DFT results

Formula, Symmetry, Case, Theory, Remark, Result
polar orthorhombic (Pca21) HfO2 with V on 6.25% of the cation sites and N on 3.12% of the anion sites, -, "stress-free, one quasi-random Hf30V2O62N2 cell, uniform polarization reversal through the tetragonal structure", DFT (PBEsol), the same calculation in r2SCAN+rVV10 missed its lab check; real films switch at far lower fields, "ideal coercive field from the steepest point of the switching energy profile, forward 13.3 MV/cm; intrinsic coercive field for backward switching, from the steepest slope of the energy path 20.2 MV/cm"
Sn–O bond cleavage by HF in the tin silicate cluster model Sn(OH)3-OSi(OH)3 in aqueous solution, -, "3 extra explicit H2O, [etchant] = 1 M, incoming ligand coordinates to the metal first", PBE0-D3(BJ)/SMD//B3LYP-D4, "this method missed its lab check; the metal has fewer neighbors than in many solids, so may react far more easily than its film; the metal may hold too few waters; ωB97M-V's barriers on metals are below measured ones; forms with a further bridge, which can be much lower, were left out", maximum Gibbs energy rise from the reactants or any on- or off-path minimum to a later transition state at 25 °C 43.6 kJ/mol; lg(k/s⁻¹) per bond from Eyring theory at 25 °C and c(etchant) = 1 mol/L 5.2
clean Ru(0001), -, "C atom (in C2H5S; bonded to 2 H, C and S) of the adsorbed product of the step EtSH → SEt* + H* (EtSH dissociates at a bond to H), surface coverage 0.99 nm⁻²", RPBE ΔSCF on r²SCAN+rVV10 geometries, "its lab check passed, but had no case like this; the product may have lower forms", C 1s core-level binding energy relative to EF (calibrated against one experimental peak) 284.94 eV
freestanding (110)-oriented nonpolar Pbcn Hf0.5Zr0.5O2 thin film with a thickness of 6 cation layers, -, "indices defined for lattice constants 5.0, 5.7, 5.2 Å, hafnium and zirconium occupying alternate planes, nothing adsorbed", one-shot HSE06 on r²SCAN+rVV10 orbitals and geometries, not checked against measurements; the k-mesh can miss a band edge, average ionization potential of the two surfaces 7.39 eV; mean electron affinity of the two faces 1.62 eV; calculated bandgap (counting any surface states) 5.8 eV
Si, "Fd-3m, #227", "ordered alloy with Mg substituting for 1 of 16 Si atoms, F-43m Si15Mg cell, zero net charge, (111)[11-2] shear deformation with all other strains free to relax", r2SCAN meta-GGA, -, bond length d of the most stretched Si–Si pair at a shear strain of 17.5% 2.393 Å; bond length d of the most stretched Si–Si pair at a shear strain of 21% 2.401 Å; bond length d of the most stretched Si–Si pair at a shear strain of 24.5% 2.412 Å; bond length d of the most stretched Si–Si pair at a shear strain of 28% 2.426 Å; bond length d of the most stretched Si–Si pair at a shear strain of 31.5% 2.436 Å; bond length d of the most stretched Si–Si pair at a shear strain of 35% 2.441 Å
ferroelectric orthorhombic HfO2, -, "interstitial titanium atom (Ti(i)), μi = μi(pure element) for every species", HSE06 hybrid DFT, a lower state may be missing; a hybrid suits this metal reservoir poorly; not checked against measurements, "E_f(q = 0, EF = E_VBM) 4.60 eV; E_f(q = -2, EF = E_VBM) 15.69 eV"
a-InGaZnO4 model prepared by cooling at 270 K/ps, -, "In atom (neighbours O at 2.07, 2.13, 2.19, 2.20, 2.20 and 2.45 Å; nearest metal Zn at 2.93 Å; 4.3 Å from the defect) at interstitial H (charge 0; as H on metal; nearest metals Zn at 1.8 Å, Zn at 2.0 Å, In at 2.3 Å, Ga at 2.7 Å and Ga at 3.1 Å)", LAK on r²SCAN geometries, a learned potential made the glass; this form is never the stable one in HSE06, site-projected s spin magnetisation (PAW sphere) -0.002 electrons; p-electron spin moment of the atom within its PAW sphere -0.001 electrons; d spin density integrated over the atom's PAW sphere 0.003 electrons
cubic Pt, "Fm-3m, #225", V substituting for Pt at an intrinsic stacking fault (ISF) on (111), r2SCAN meta-GGA, this method missed its lab check, "change in fault energy per 1% of sites, estimated for a dilute random solid solution -3.9 mJ/m²"
bare RuAl(110) surface, -, "N atom (bonded to 2 Ru and Al of the surface) of reacted NO (split into N (on Al and Ru) and O (on Al and Ru)), surface coverage 1.00 nm⁻²", RPBE ΔSCF on r²SCAN+rVV10 geometries, not checked against measurements; other products may be lower, XPS chemical shift of N 1s vs. N bonded to 3 H in NH3(g) (adsorbate-free surface work function added) -3.97 eV
cubic intermetallic YPd2Sn, "Fm-3m, #225", r2SCAN-optimized geometry, LAK, the lattice has imaginary phonons at 295 K in one or more functionals, vF (Fermi-surface average) 5.86 ×10⁵ m/s
α-Al2O3, "R-3c, #167", "carbon-oxygen pair (C(Al)–O(i)), charge state +2, total spin 1/2, approximate point group C1", DD-PBE0 on HSE06 geometries, -, total aluminum spin population -0.01 electrons; total carbon spin population 0.00 electrons; total oxygen spin population 1.01 electrons
amorphous In-Ga-Zn oxide (In:Ga:Zn = 5:1:6), -, "O atom (bonded to 1 Ga and 2 Zn at 1.81 to 1.93 Å), defect-free, quenched sample 1", LAK on r²SCAN geometries, "such values missed their lab check; a learned potential made the glass; the sign means little, as η is near 1", oxygen-17 quadrupolar coupling C_Q -4.64 MHz
the reaction H2* → 2 H* on Rh(111) precovered with 11.9 O per nm², -, 1.01 nm² cell, harmonic transition-state theory on r²SCAN+rVV10//rev-vdW-DF2, the same calculation in rev-vdW-DF2 missed its lab check on clean surfaces' barriers; the slab's lower magnetic state isn't used, "log10 k_fwd (s⁻¹) at 200 °C 11.7; log10 k_fwd (s⁻¹) at 300 °C 11.9; log10 k_fwd (s⁻¹) at 400 °C 12.0; log10 of the reverse rate coefficient in s⁻¹ per surface site at 300 °C, for unit coverages of the reacting species 10.8; log10 of the reactive uptake coefficient at 300 °C, excluding site blocking by the layer -0.5"
gaseous SbCl4, -, name: antimony tetrachloride, ωB97M-V//ωB97X-D3(BJ), -, Cl 3p AO contribution to the ionized MO (vertical ionization) 60 %; Sb 5s AO contribution to the ionized MO (vertical ionization) 24 %; Sb 5p AO contribution to the ionized MO (vertical ionization) 13 %; root-mean-square orbital radius r_rms of the electron removed by vertical ionization 2.3 Å
wurtzite GaN, P63mc, "Fe on Ga's site, charge +1, 4 unpaired electrons, no free-carrier scattering, averaged over directions", r²SCAN + T-matrix and Boltzmann transport, this method missed its lab check on dopants that give free carriers; the defect's scattering is probably a little low; leaves out scattering by the defect's spin or reorientation; sensitive to a small gap between the defect's levels, defect concentration for a 10% reduction in lattice thermal conductivity at 300 K 1.1e+19 per cm³; defect concentration for a 50% reduction in lattice thermal conductivity at 300 K 1.3e+20 per cm³
bare NiAl(110) surface, -, "C atom (in C2H6In; bonded to 3 H and In; one of 2 alike) of reacted InMe3 (split into C2H6In (on Al and Ni) and CH3 (on Al and Ni)), surface coverage 1.08 nm⁻²", r²SCAN+rVV10, other products may be lower, "C-H bond distance 1.09 Å; C-In bond distance 2.19 Å; height along the surface normal, measured from the adsorbate-free slab's topmost heavy atom 3.4 Å"
Cu(hfac)(cod) adsorbed on Cu(111), -, "cod: 1,5-cyclooctadiene, hfac: hexafluoroacetylacetonate", optB88-vdW//rev-vdW-DF2, "the same calculation in rev-vdW-DF2 missed its lab check; some starts fell apart, so it may be short-lived", "E_ads (negative if bound) -1.35 eV; formation energy relative to Cu(s), CH4(g), H2O(g), HF(g) and H2(g) 16.21 eV"
"Nb,N-codoped polar orthorhombic ZrO2 (Pca2₁) with Nb on 6.25% of cation sites and N on 3.12% of anion sites", -, "fully relaxed (zero stress), one Zr30Nb2O62N2 SQS realization, single ferroelectric domain, Voigt axes 1 ∥ long lattice vector and 3 ∥ P counted from fluorite", DFT (PBEsol), not checked against measurements, stiffness matrix element C11 357 GPa; stiffness matrix element C22 374 GPa; stiffness matrix element C33 369 GPa; stiffness matrix element C23 126 GPa; stiffness matrix element C13 109 GPa; stiffness matrix element C12 139 GPa
rutile SnO2, -, gallium substituting for tin (GaSn), r²SCAN with HSE06 band edges, this method missed its lab check, upper limit of the stable charge-state range 1 e; lowest value of q among the stable charge states -1 e
amorphous 1:1:2 indium-gallium-zinc oxide, -, "36 Zn atoms, defect-free quenched configuration #3", LAK on r²SCAN geometries, such values missed their lab check; a learned potential made the glass, mean absolute ⁶⁷Zn quadrupolar coupling constant C_Q over all sites 20.5 MHz; mean absolute ⁶⁷Zn quadrupolar coupling constant C_Q over the 28 sites coordinated by 4 O atoms 20.8 MHz; mean absolute ⁶⁷Zn quadrupolar coupling constant C_Q over the 7 sites coordinated by 5 O atoms 20.5 MHz
an isolated pair of neutral Fe and Sb atoms, -, lowest electronic state found, scalar-relativistic r²SCAN, -, energy separation of the two lowest-lying electronic configurations found at an internuclear distance of 2 Å 0.07 eV; energy separation of the two lowest-lying electronic configurations found at an internuclear distance of 2.2 Å 0.12 eV
β-Si3N4, -, "hydrogen-hydrogen pair (H(i)–H(i)), charge -1, spin 1/2, about Cs symmetry, nucleus: Si with 4 N at 1.71 to 1.73 Å, 3.13 Å from the atom with the most spin, mean of 2 alike", r²SCAN on HSE06 geometries, this charge is never the stable one; the isotropic part lacks core polarization, Fermi-contact hyperfine coupling a for silicon-29 -93.7 MHz; ²⁹Si dipolar hyperfine coupling T (A∥ = a_iso + 2T) -3.87 MHz
SrHfO3 perovskite with 2 Sc on Hf sites and 1 oxygen vacancy per 8 f.u., -, "most stable configuration found, stress-free, Pm symmetry", DFT (PBEsol), not checked against measurements, calculated bandgap 3.1 eV
orthorhombic ruthenium silicide Ru2Si, "Pnma, #62", chlorine substituting for silicon (ClSi), r2SCAN meta-GGA, -, defect relaxation volume (192-site supercell) 2.0 Å³; shortest defect–Ru distance 2.37 Å; distance of the Cl defect atom from the centre of its site 0.14 Å; Bader charge of the Cl defect atom -0.53 e